Computed values

When B2 MgTl [Pm-3m] is calculated with WC, the electronic DOS in a window of about ±0.2 eV centered on the Fermi energy is 0.371 states/eV per atom, the average electron speed at the Fermi level is 13.36 10⁵ m/s, the isotropically averaged Drude plasma energy is 8.832 eV and the ρ0λ averaged over transport directions is 8.927 10⁻¹⁶ Ω m². When orthorhombic KBiRu2O6 [Imm2, No. 44] (-4.5% uniaxial strain along [001]) is calculated with vdW-DF-C09, the electronic DOS in a window of about ±0.2 eV centered on the Fermi energy is 0.593 states/eV per atom, the spin polarisation in the vicinity of the Fermi level is -11.65 % and the maximum local spin moment is 1.047 μB. When hexagonal TiCu [P-6m2, No. 187] is calculated with r2SCAN, the electronic DOS in a window of about ±0.2 eV centered on the Fermi energy is 1.099 states/eV per atom and the average electron speed at the Fermi level is 2.897 10⁵ m/s. We ran r2SCAN on trigonal SnSi4C [P3m1, No. 156] (-1.6% biaxial strain in the (0001) plane) and found that its electronic DOS in a window of about ±0.2 eV centered on the Fermi energy is 0.213 states/eV per atom and its avg. in-plane stress (+ = tension) is -2.375 GPa. When hexagonal Pt4GeV [P-6m2, No. 187] (-2.4% biaxial strain in the (0001) plane) is calculated with AM05, the electronic DOS in a window of about ±0.2 eV centered on the Fermi energy is 0.996 states/eV per atom, the spin polarisation in the vicinity of the Fermi level is 29.50 %, the maximum local spin moment is 0.763 μB, the strain energy per atom is 24.58 meV per atom and the avg. in-plane stress (+ = tension) is -11.19 GPa. We ran LDA on IrPdNi2Si2Ge2 [Pm] (-1.5% biaxial strain in the (001) plane) and found that its electronic DOS in a window of about ±0.2 eV centered on the Fermi energy is 0.310 states/eV per atom. We ran PBEsol on ZrVTe8 [P422] (-1% uniaxial strain along [110]) and found that its electronic DOS in a window of about ±0.2 eV centered on the Fermi energy is 0.373 states/eV per atom, its spin polarisation in the vicinity of the Fermi level is 15.91 %, its maximum local spin moment is 0.636 μB, its strain energy per atom is 0.633 meV per atom and its σ_uniaxial (tensile > 0) is -0.796 GPa. When orthorhombic LuSi [Cmcm, No. 63] is calculated with LDA (VWN), the electronic DOS in a window of about ±0.2 eV centered on the Fermi energy is 0.474 states/eV per atom and the average electron speed at the Fermi level is 4.965 10⁵ m/s. When rutile-type RuO2 is calculated with LDA, the electronic DOS in a window of about ±0.2 eV centered on the Fermi energy is 0.554 states/eV per atom. When Ba3CaAs2O [P4/mmm] (on the lattice of Ba3CaP2O) is calculated with r2SCAN, the electronic DOS in a window of about ±0.2 eV centered on the Fermi energy is 0.133 states/eV per atom. We ran PBE+D3(BJ) on trigonal MoReS3Se [P3m1, No. 156] and found that its electronic DOS in a window of about ±0.2 eV centered on the Fermi energy is 0.515 states/eV per atom, its spin polarisation in the vicinity of the Fermi level is 15.04 % and its maximum local spin moment is 0.379 μB. When trigonal Ti2S [P-3m1, No. 164] is calculated with LDA, the electronic DOS in a window of about ±0.2 eV centered on the Fermi energy is 0.573 states/eV per atom and the average electron speed at the Fermi level is 2.275 10⁵ m/s. We ran PW91 on a 2D sheet of HfSnS2Se2 (-0.8% biaxial strain in its plane) and found that its electronic DOS in a window of about ±0.2 eV centered on the Fermi energy is 0.140 states/eV per atom. When tetragonal LaRu2Ge2 [I4/mmm, No. 139] is calculated with PW91, the electronic DOS in a window of about ±0.2 eV centered on the Fermi energy is 0.455 states/eV per atom. We ran PBE on tetragonal TaMo2 [I4/mmm, No. 139] and found that its electronic DOS in a window of about ±0.2 eV centered on the Fermi energy is 0.428 states/eV per atom, its isotropically averaged Drude plasma energy is 6.878 eV, its basal-plane Drude plasma energy ħω_p is 7.088 eV, its Drude plasma frequency for light polarized along c is 6.435 eV, its ρ0λ averaged over transport directions is 9.149 10⁻¹⁶ Ω m² and its basal-plane resistivity scaling figure of merit (ρ0λ) is 8.696 10⁻¹⁶ Ω m². We ran PBE on GeTiCSn [Pmm2] (+1% biaxial strain in the (001) plane, other dimensions held) and found that its electronic DOS in a window of about ±0.2 eV centered on the Fermi energy is 0.660 states/eV per atom, its strain energy per atom is 1.771 meV per atom and its avg. in-plane stress (+ = tension) is 1.455 GPa. We ran WC on tetragonal Sr2AlBiO6 [P4/mmm, No. 123] (remark: doubtful) and found that its electronic DOS in a window of about ±0.2 eV centered on the Fermi energy is 0.060 states/eV per atom. We ran PBE on TaTiRe2 [P2/m] and found that its electronic DOS in a window of about ±0.2 eV centered on the Fermi energy is 0.521 states/eV per atom and its average electron speed at the Fermi level is 5.178 10⁵ m/s. When hexagonal LiAlPBr [P6_3mc, No. 186] is calculated with PBE, the electronic DOS in a window of about ±0.2 eV centered on the Fermi energy is 0.281 states/eV per atom. We ran PBE on cubic NbW [Pm-3m, No. 221] and found that its electronic DOS in a window of about ±0.2 eV centered on the Fermi energy is 0.623 states/eV per atom and its average electron speed at the Fermi level is 7.740 10⁵ m/s. When rhombohedral Mo2Nb3N5 [R-3m, No. 166] is calculated with PBE, the electronic DOS in a window of about ±0.2 eV centered on the Fermi energy is 0.608 states/eV per atom. We ran SCAN on rock salt NbC and found that its electronic DOS in a window of about ±0.2 eV centered on the Fermi energy is 0.350 states/eV per atom and its average electron speed at the Fermi level is 8.515 10⁵ m/s. When orthorhombic Sc3Ta3Bi2 [Amm2, No. 38] (at 2 GPa) is calculated with PBEsol, the electronic DOS in a window of about ±0.2 eV centered on the Fermi energy is 0.983 states/eV per atom. We ran PBEsol on PtCoB2 [I-4m2] and found that its electronic DOS in a window of about ±0.2 eV centered on the Fermi energy is 0.273 states/eV per atom. When tetragonal PtNiAl2 [P4/mmm, No. 123] is calculated with PBEsol, the electronic DOS in a window of about ±0.2 eV centered on the Fermi energy is 0.381 states/eV per atom and the average electron speed at the Fermi level is 7.586 10⁵ m/s. We ran PBE+SOC on MnAl [Pm-3m] and found that its electronic DOS in a window of about ±0.2 eV centered on the Fermi energy is 1.002 states/eV per atom, its average electron speed at the Fermi level is 2.586 10⁵ m/s and its maximum local spin moment is 1.814 μB. In experiments on MnAl (τ, P4/mmm), the ordered moment is 1.94 μB (for Mn). We ran r2SCAN on orthorhombic TiTaAl6 [Cmmm, No. 65] (-1.5% biaxial strain in the (001) plane) and found that its electronic DOS in a window of about ±0.2 eV centered on the Fermi energy is 0.266 states/eV per atom. We ran MS2 on Au3Ag2Cu2Sn2 [P3m1] and found that its electronic DOS in a window of about ±0.2 eV centered on the Fermi energy is 0.254 states/eV per atom. We ran PBE on hexagonal WMoNi6 [P-6m2, No. 187] and found that its electronic DOS in a window of about ±0.2 eV centered on the Fermi energy is 0.923 states/eV per atom. When orthorhombic HfZrNbN3 [Imm2, No. 44] is calculated with LDA, the electronic DOS in a window of about ±0.2 eV centered on the Fermi energy is 0.321 states/eV per atom. When CaOsO2Se [P4/mmm] is calculated with LDA, the electronic DOS in a window of about ±0.2 eV centered on the Fermi energy is 0.397 states/eV per atom. We ran PBE on a sheet of NbWSe4 and found that its electronic DOS in a window of about ±0.2 eV centered on the Fermi energy is 0.587 states/eV per atom.